Computed values

Crystal & Case & Functional & Remark & Effective coordination number averaged over Sr sites & Average bond length d$_{avg}$ at the Sr site [Å] & Mean Sr Bader charge [e] & Smallest separation between strontium and a vacant oxygen site [Å] & Average bond vector change in regions remote from the dopants [Å] \\
\hline
t-ZrO$_{2}$ (101) slab in vacuum (P42/nmc, 6 cation layers) & indexed on a 3.6 × 3.6 × 5.2 Å cell, with 2 H2O taken up on each face, doped with 1 Sr for Zr and 1 O vacancy per 45 Å² cell, dopants in the second cation layer & r2SCAN+rVV10 & not checked against measurements; includes a lasting rearrangement of the host & 7.6 & 2.495 & 1.60 & 1.79 & 0.04 \\